Calculated properties

1. Ni2Cu5 in R-3m, rhombohedral, (11-20)-oriented surface, film 3.8 angstroms in thickness: PBE E_surf 1.78 J m⁻²
2. Ta4N5 in I4/m, tetragonal: LDA average DOS within approximately ±0.4 eV of the Fermi level 0.198 states/eV per atom
3. Nb4Zn3Al6Si3 in Pmm2, orthorhombic: PET-OMat-S (machine-learned potential) formation enthalpy -0.33 eV per atom
4. ordered Hf0.5Zr0.5N in Pmma, orthorhombic: revPBE average DOS within approximately ±0.4 eV of the Fermi level 0.257 states/eV per atom